Simulation summary

Within harmonic transition-state theory on r²SCAN+rVV10//rev-vdW-DF2, the reaction CH3CH2OH* → CH2CH2OH* + H* on Mo(110) precovered with 5.3 Br per nm² (1.12 nm² cell) (remark: the same calculation in rev-vdW-DF2 missed its lab check on clean surfaces' barriers; any barrier to entering the layer is left out) is found to have a log10 of the reaction probability per collision from the gas (300 °C, if the layer doesn't block it) of -5.3. Within harmonic transition-state theory on RPBE//rev-vdW-DF2, the reaction Ru(cymene)(tmm)* → Ru(cyclo[C(C(CH3)2)CHCHC(CH3)CHCH])(tmm)* + H* on Ru(0001) precovered with 5.0 H per nm² (1.59 nm² cell, cymene: p-cymene, tmm: trimethylenemethane) (remark: the search may have missed a lower arrangement of the layer; any barrier to entering the layer is left out; may be too fast, as any rise to the separated fragments isn't counted) is found to have a log10 of the reaction probability per collision from the gas (300 °C, if the layer doesn't block it) of -18.4.